Simulation summary

[DFT (r2SCAN)] Zr5Fe2Bi (I4/mcm): closest Zr–Fe contact distance = 2.74 Å, closest Zr–Bi contact distance = 3.09 Å
[r2SCAN+rVV10] C24H32N2O4 (P-1): closest C–H contact distance = 1.08 Å, closest C–O contact distance = 1.23 Å, nearest-neighbour C–C distance = 1.35 Å, closest C–N contact distance = 1.35 Å
[DFT (r2SCAN)] CrPaO5 (C2): closest Cr–O contact distance = 1.73 Å, closest Pa–O contact distance = 2.14 Å
[r2SCAN+rVV10] La6Sn2SbSe3 (C2/m): closest La–Se contact distance = 3.14 Å, closest La–Sn contact distance = 3.17 Å, closest La–Sb contact distance = 3.20 Å
[DFT (r2SCAN)] Sc3TaIr4 (I4/mmm): closest Sc–Ir contact distance = 2.76 Å, closest Ta–Ir contact distance = 2.76 Å
[DFT (r2SCAN)] La2Fe (C2/m): nearest-neighbour Fe–Fe distance = 2.36 Å, closest La–Fe contact distance = 3.02 Å
[DFT (r2SCAN)] TiTa3Mn2 (P4/mmm): closest Ta–Mn contact distance = 2.63 Å, closest Ti–Ta contact distance = 2.84 Å
[r2SCAN+U] ordered PuBr1.5Cl0.5 (C2/m): closest Pu–Cl contact distance = 2.93 Å, closest Pu–Br contact distance = 3.04 Å
[DFT (r2SCAN)] Y6Rh2S (P2_1/c): closest Y–S contact distance = 2.68 Å, closest Y–Rh contact distance = 2.75 Å
[r2SCAN+rVV10] C10H12FNO3 (P2_1): closest H–O contact distance = 0.99 Å, closest H–N contact distance = 1.02 Å, closest C–H contact distance = 1.08 Å, closest C–O contact distance = 1.26 Å, closest C–F contact distance = 1.35 Å, nearest-neighbour C–C distance = 1.38 Å
[DFT (r2SCAN)] NpTi2O6 (C2/m): closest Ti–O contact distance = 1.86 Å, closest Np–O contact distance = 2.24 Å
[DFT (r2SCAN)] Sr2Pt3AgGe4 (P-4m2): closest Pt–Ge contact distance = 2.51 Å, closest Ag–Ge contact distance = 2.60 Å, closest Sr–Ge contact distance = 3.34 Å
[DFT (r2SCAN)] Sc2O2Se (P-3m1): closest Sc–O contact distance = 2.13 Å, closest Sc–Se contact distance = 2.81 Å
[DFT (r2SCAN)] Ba6Sr10Ca (P-31m): closest Ba–Sr contact distance = 4.05 Å, nearest-neighbour Sr–Sr distance = 4.19 Å, closest Sr–Ca contact distance = 4.47 Å
[r2SCAN+rVV10] C12H20N2O (P2_1): closest H–O contact distance = 1.00 Å, closest H–N contact distance = 1.02 Å, closest C–H contact distance = 1.08 Å, closest C–N contact distance = 1.37 Å
[DFT (r2SCAN)] YSbS (P4/nmm): closest Y–S contact distance = 2.75 Å, nearest-neighbour Sb–Sb distance = 2.88 Å
[DFT (r2SCAN)] Ba2CeThO6 (P2_1/c): closest Ce–O contact distance = 2.26 Å, closest Th–O contact distance = 2.31 Å, closest Ba–O contact distance = 2.68 Å
[DFT (r2SCAN)] HfZrBi (Pnma): closest Hf–Bi contact distance = 2.96 Å, closest Zr–Bi contact distance = 3.06 Å
[DFT (r2SCAN)] Sr3AuIn3Ge2 (P-62m): closest In–Ge contact distance = 2.94 Å, closest Au–In contact distance = 2.98 Å, closest Sr–Au contact distance = 3.18 Å
[r2SCAN+rVV10] Ca2InBi5 (Cmmm): closest In–Bi contact distance = 3.30 Å, closest Ca–Bi contact distance = 3.40 Å, nearest-neighbour Bi–Bi distance = 3.44 Å
[r2SCAN+rVV10] Cs2CdHfTe4 (Fddd): closest Hf–Te contact distance = 2.73 Å, closest Cd–Te contact distance = 2.84 Å, closest Cs–Te contact distance = 3.93 Å
[DFT (r2SCAN)] MgZnGa6 (P4/mmm): nearest-neighbour Ga–Ga distance = 2.88 Å, closest Zn–Ga contact distance = 2.88 Å, closest Mg–Ga contact distance = 2.89 Å
[DFT (r2SCAN)] Sc4RhZn2Al (R-3m): closest Sc–Rh contact distance = 2.73 Å, closest Sc–Zn contact distance = 2.80 Å, closest Sc–Al contact distance = 2.92 Å
[DFT (r2SCAN)] Sc5P4S (I4/m): closest Sc–P contact distance = 2.62 Å, closest Sc–S contact distance = 2.65 Å